Computed values

HSE06 with spin–orbit coupling gives holes in Zn2Sn2AsP3 (space group C2) a thermoelectric power at 600 K and a carrier density of 1e+18 cm⁻³ of 581 μV K⁻¹, a thermoelectric power at 600 K and a carrier density of 1e+19 cm⁻³ of 385 μV K⁻¹, a thermoelectric power at 600 K and a carrier density of 1e+20 cm⁻³ of 208 μV K⁻¹ and a thermoelectric power at 600 K and a carrier density of 1e+21 cm⁻³ of 74 μV K⁻¹.

r2SCAN+U and HSE06 gives Ce2O2Te (space group I4/mmm) a frequency of the strongest IR mode of 259 cm^-1, an IR intensity of the most intense mode of 3411 km/mol, a total integrated IR intensity of 5263 km/mol and a maximum polar-mode LO frequency ωLO of 530 cm^-1.

r2SCAN with spin–orbit coupling gives Mg2Si2As3P (space group C2) a Seebeck coefficient S (undoped, DOS scattering, 900 K) of -712 μV K⁻¹.

r2SCAN+rVV10 gives Cs3Ac3ThSe8 (space group R-3m) a √⟨u²⟩ per Cartesian component for Cs at 0 K of 0.050 Å, a √⟨u²⟩ per Cartesian component for Ac at 0 K of 0.035 Å, a √⟨u²⟩ per Cartesian component for Th at 0 K of 0.032 Å and a √⟨u²⟩ per Cartesian component for Se at 0 K of 0.046 Å.

r2SCAN+rVV10 gives ordered Hg0.125Cd0.875Te (space group F-43m, No. 216) (remark: without LO-TO splitting) an ω_max(Γ) of 149 cm^-1.

r2SCAN gives KLiSi2O5 (space group P2_1, No. 4) an RMS atomic displacement (K, a axis, 298 K) of 0.158 Å, an rms vibrational amplitude of K in the b direction at 298 K of 0.124 Å, a √⟨u_c²⟩ of K at 298 K of 0.158 Å, an RMS atomic displacement (Li, a axis, 298 K) of 0.103 Å, an rms vibrational amplitude of Li in the b direction at 298 K of 0.112 Å and a √⟨u_c²⟩ of Li at 298 K of 0.114 Å.

r2SCAN with spin–orbit coupling gives black P (remark: The undoped crystal's own electrons and holes change the coefficient by 10 μV/K or more up to 10¹⁹ per cm³ at 300 K, up to 10¹⁹ at 600 K and up to 10²⁰ at 900 K, and the second set's often at heavier doping and lower temperature too. Those values, of which some even have their sign reversed, hang on the gap, and on giving electrons and holes the same relaxation time. r2SCAN can close a real gap. HSE06 gives these bands a gap of 0.41 eV) a Seebeck coefficient S (undoped, DOS scattering, 300 K) of -19 μV K⁻¹, a Seebeck coefficient S (undoped, DOS scattering, 600 K) of 2 μV K⁻¹ and a Seebeck coefficient S (undoped, DOS scattering, 900 K) of 19 μV K⁻¹.

r2SCAN with spin–orbit coupling predicts that holes in Sr3Co(CN)3 (space group P6_3/m, No. 176) (remark: The undoped crystal's own electrons and holes change the coefficient by 10 μV/K or more up to 10¹⁸ per cm³ at 900 K, and the second set's often at heavier doping and lower temperature too. Those values hang on the gap, and on giving electrons and holes the same relaxation time. r2SCAN usually makes a gap too narrow. HSE06 gives these bands a gap of 1.68 eV) has a peak thermoelectric power factor per relaxation time at 300 K of 19 ×10¹⁰ W/(m K² s), a peak thermoelectric power factor per relaxation time at 600 K of 24 ×10¹⁰ W/(m K² s) and a peak thermoelectric power factor per relaxation time at 900 K of 24 ×10¹⁰ W/(m K² s).

r2SCAN gives Ba7Ti2Ta4O21 (space group R-3m, No. 166) a specific heat cv at 298 K of 0.322 J/(g K).

HSE06 with spin–orbit coupling predicts that holes in Ca3Ga2Ge4O14 (space group C2) (remark: The holes are so heavy that they may hop rather than move in bands, which the calculation assumes) has a thermoelectric power at 300 K and a carrier density of 1e+18 cm⁻³ of 746 μV K⁻¹, a thermoelectric power at 300 K and a carrier density of 1e+19 cm⁻³ of 548 μV K⁻¹, a thermoelectric power at 300 K and a carrier density of 1e+20 cm⁻³ of 349 μV K⁻¹ and a thermoelectric power at 300 K and a carrier density of 1e+21 cm⁻³ of 144 μV K⁻¹.

r2SCAN+rVV10 and r2SCAN gives BaGa2GeSe6 (space group P1) a longitudinal piezoelectric e constant maximised over direction of 0.76 C/m2, a longitudinal d_max of 17.6 pC/N, a max. shear d coefficient of 38.2 pC/N, an abs(dh) of 6.1 pC/N, a maximum longitudinal piezoelectric voltage coefficient of 139 mV m/N and a max. thickness-mode k² of 6.4 %.

r2SCAN predicts that Lu3Y13O24 (space group P1, No. 1) has a refractive index with the optical electric field at polar angle 66° from the z-axis and azimuthal angle 62° from the x-axis of 1.942, a refractive index with the optical electric field at polar angle 38° from the z-axis and azimuthal angle −63° from the x-axis of 1.943 and a refractive index with the optical electric field at polar angle 63° from the z-axis and azimuthal angle 165° from the x-axis of 1.944.

r2SCAN gives BaCa(BO3)F (space group Cm, No. 8) a calculated E_gap of 4.53 eV.

r2SCAN predicts that Zr2FePtSb2 (space group I-42d, No. 122) has a stiffness coefficient c11 of 249 GPa, a stiffness coefficient c12 of 99.0 GPa, a stiffness coefficient c13 of 91.8 GPa, a stiffness coefficient c33 of 255 GPa, a stiffness coefficient c44 of 70.3 GPa and a stiffness coefficient c66 of 65.7 GPa.

r2SCAN gives Sc3RhS6 (space group R-3, No. 148) (remark: without LO-TO splitting) an ω_max(Γ) of 366 cm^-1.

HSE06 with spin–orbit coupling gives electrons in BiOS (space group I4/mmm, No. 139) a peak thermoelectric power factor per relaxation time at 300 K of 3.7 ×10¹⁰ W/(m K² s), a peak thermoelectric power factor per relaxation time at 600 K of 9.3 ×10¹⁰ W/(m K² s) and a peak thermoelectric power factor per relaxation time at 900 K of 16 ×10¹⁰ W/(m K² s).